{"formula": "monoclinic FePTe3", "sg": "C2/m", "case": "2D sheet, 2 layers", "xc": "RPBE", "remark": "doubtful", "N(E) within ~0.2 eV of EF [states/eV per atom]": 0.694}
{"formula": "GeSi4C4Sn", "sg": "P3m1", "case": "neutral C-on-Si antisite (site 2 of 4), 30-atom cell", "xc": "DFT (PBE)", "mean outward NN displacement Δr around the defect [angstrom]": -0.261, "maximum change in position of a host atom [angstrom]": 0.276}
{"formula": "InGaAlP3", "sg": "P3m1", "case": "(11-20) surface, 7.9 Å film", "xc": "DFT (PBEsol)", "electron affinity (EA) [eV]": 4.19}
{"formula": "monoclinic Mo2Pt4NiSi5", "sg": "Pm", "case": "Ge atom occupying a Si lattice site (GeSi) (site 5 of 5), 1 in 10", "xc": "AM05", "remark": "doubtful: it includes the strain energy of another functional's geometry", "substitutional energy [eV]": 0.60}
{"formula": "rock-salt indium monotelluride", "case": "(001) surface plane, 6.3 Å film", "xc": "rVV10", "N(E) within ~0.2 eV of EF [states/eV per atom]": 0.403}
{"formula": "D03 Cu3Al", "sg": "Fm-3m", "case": "Co substituting for Cu (next to 4 Al and 4 Cu), 1 in 24", "xc": "SevenNet-l3i5 (machine-learned potential)", "substitutional energy [eV]": 0.15}
{"formula": "monoclinic LaLu5Sc2O12", "sg": "Cm", "xc": "DFT (PBE)", "remark": "doubtful: it includes the strain energy of another functional's geometry", "E_form [eV/atom]": -3.42}
{"formula": "monoclinic titanium orthosilicate", "sg": "P2_1", "case": "(001) surface plane, 4.8 Å film", "xc": "AM05", "ionization potential [eV]": 6.20}